First-principles data

Q: What does PBE give for CoPtGeSi in Pm?
A: The mass per unit volume is 10.37 g/cm³, the mean distance to the closest neighbouring atom is 2.353 Å, the unit-cell edge length a is 5.420 Å, the lattice parameter b is 3.456 Å, the lattice parameter c is 6.065 Å and the interaxial angle β in the conventional cell is 90.74 degrees.

Q: What does PBE+U give for Sr$_3$VCrO$_6$ in C2/c?
A: The magnetization M is 0.09 μB/atom.

Q: What does EAM (force field) give for FeCoPtNi in Pmmm (+0.8% biaxial strain in the (010) plane)?
A: The strain energy is 0.507 meV atom⁻¹ and the mean in-plane stress (negative in compression) is 0.840 GPa.

Q: What does PBEsol give for VGe2 in I4/mmm (at 3 GPa)?
A: The volume is 14.1 Å3/atom.